With LDA, we obtain for layered hexagonal AlN (layers constrained to be planar) co-doped with 8.33% Ca on the cation sublattice and 8.33% O on the anion sublattice (no applied stress, one SQS realization with cell contents Al44Ca4N44O4) (remark: not checked against measurements) an a-axis lattice parameter of 3.316 angstrom and a c-axis lattice parameter of 4.194 angstrom.